Calculated properties

Crystal; Space group; System; Method; Result
V3N2; R-3c; -; r²SCAN; compression modulus 300 GPa
Li2 Rh3 Si5(021) surface; #72; -; r²SCAN; specific surface energy 1.33 J m⁻²
Bi1 Nb3 Ni1 O13 Pb3; #9; -; r²SCAN; atomic volume 14.1 Å³ per atom
FeSn2; I4/mcm; -; r²SCAN; "density 8.45 g/cm3; crystal binding energy relative to isolated atoms 3.60 eV per atom; DOS at the Fermi level 0.184 per eV per atom"
Mo2 Nb1 Ta1; #225; spin-orbit: if heavy; Ziman's formula (on r2SCAN's electron-phonon coupling, with PBEsol's spin-orbit correction); (1/ρ)(dρ/dT) of the phonon-limited resistivity at 300 K in r2SCAN with any SOC correction 0.374 % per K
As1 Cd2 In6 P9 Sn2; #3; -; r2SCAN+rVV10; "shear modulus 32 GPa; Young's modulus 83 GPa"
Ag2 Ge3 P6 Sn2; #121; -; r²SCAN; "density 5.00 g/cm3; energy relative to competing phases 34 meV/atom; crystal binding energy relative to isolated atoms 3.43 eV per atom"
Zr4BeB7; P-6m2; -; r²SCAN; "shear modulus 213 GPa; Young's modulus 486 GPa"